## monoclinic ordered ZnSe0.75Te0.25 (space group Cm), +3% [010] uniaxial strain, lateral dimensions fixed
HSE06@PBE results
theoretical smallest direct gap: 1.646 eV

## rhombohedral ordered W0.5Mo0.5B2 (space group R-3m)
PET-OMAD-S (machine-learned potential) results
remark: without LO-TO splitting
highest zone-center phonon frequency: 912 cm-1

## orthorhombic ordered Ge0.7Si0.3 (space group Imm2)
GGA-PBE results
remark: doubtful: it includes the strain energy of another functional's geometry
formation energy: 0.02 eV/atom

## tetragonal C2 N3 Zr5 (space group I4/mmm)
revTPSS results
remark: doubtful: it includes the strain energy of another functional's geometry
formation energy: -1.56 eV/atom

## CsYCdSe3 (space group Cmcm)
GGA-PBE results
longest distance from Cd to its first shell of neighbours: 2.701 Å

## tetragonal Mn9 Ni2 Pt1 (space group P4/mmm)
PET-OMat-S (machine-learned potential) results
remark: not the ground state
shear modulus (Hill average): 95.68 GPa
Young's modulus (Hill average): 235.8 GPa
elastic constant C11: 229.0 GPa
elastic constant C12: 111.2 GPa
elastic constant C13: 105.1 GPa
elastic constant C33: 220.9 GPa

## tetragonal Cr1 In1 O4 Sr1 (space group I4mm)
r²SCAN results
remark: not the ground state
volume: 12.4 Å³/atom

## ordered GaTe0.25Se0.25S0.5, 2D slab
DFT-LDA results
remark: doubtful
electron affinity: 3.88 eV

## monoclinic ordered Hf0.75Zr0.25N (space group C2/m)
MACE-MPA-0 (machine-learned potential) results
formation energy: -1.81 eV/atom

## rhombohedral In4 N1 P1 Sb2 (space group R3m), external pressure of 1 GPa
GGA-PBEsol results
density of states within about 0.2 eV of the Fermi level: 0.180 states/eV per atom

## Cd3ZnSSe3 (space group Cm), +3% biaxial strain in the (001) plane
PET-OMAD-S (machine-learned potential) results
volume: 26.4 Å³/atom

## tetragonal tungsten trisulfide (WS3) (space group P4/nmm)
GFN1-xTB (tight binding) results
remark: doubtful: it relaxed to a cell whose proportions differ from the given one's by over 8%
volume: 26.8 Å³/atom

## monoclinic ordered Ge0.3Si0.7 (space group Cm), +2% equibiaxial strain in (100)
DFT-LDA results
remark: doubtful: the gap is so narrow that the bands may be inverted
hole mass (harmonic mean over directions): 0.156 m_e

## cubic titanium orthosilicate (TiSiO4) (space group F-43m), -0.75% equibiaxial strain in (001)
LDA+U results
volume: 20.5 Å³/atom

## cubic ordered In0.25Al0.75As (space group P-43m), +2.25% [001] uniaxial strain, lateral dimensions fixed
B3LYP results
theoretical band gap: 2.20 eV

## BaMnSb2 (space group I4/mmm), at 3 GPa
WC results
net magnetic moment: 0.00 μB/atom